Computed values

compound  symmetry  system  functional  work function [eV]
cubic WTi3  Fm-3m  (1 1 1) slab  r²SCAN  3.65
tetragonal Pt7PdS8  P-4  (1 2 0) slab  r²SCAN  5.54
cubic FeMoTa2  Fm-3m  (1 1 0) slab  r²SCAN  4.74
tetragonal TcTa3  P4/nmm  (1 0 3) slab  r²SCAN  4.30
monoclinic Ga2In4Sr3As6  C2/c  (0 0 1) slab  r²SCAN  4.41
monoclinic Os4Re4Ge13  C2/c  (2 1 -3) slab  r²SCAN  4.69
PdIn  Pm-3m  (111) surface  GGA-PBEsol  4.47
Nb3Ag  Pm-3n  (221) surface  r²SCAN+rVV10  3.94
tetragonal Be2Pt2Mg  P4/mbm  (3 1 0) slab  r²SCAN  4.39
tetragonal IrRhCa  P4122  (0 0 1) slab  r²SCAN  3.73
cubic IrNiSi  F-43m  (2 1 0) slab, no spin  r²SCAN  5.09
monoclinic Pd3Si2  P21/m  (1 1 -1) slab  r²SCAN  4.77